Within r²SCAN+rVV10, TaCo3Ga2 [P-3m1] is found to have a net spin moment of 0.34 μB/atom.
Within DFT (PBEsol), Ca3Zn [Cmcm] is found to have a net spin moment of 0.00 μB/atom.
Ca3Ga4O9 [Cmm2] was studied in DFT (r2SCAN), where its net spin moment equals 0.00 μB/atom.
CuHgSe2 [P2_1/c] was studied in DFT (r2SCAN), where its net spin moment equals 0.00 μB/atom.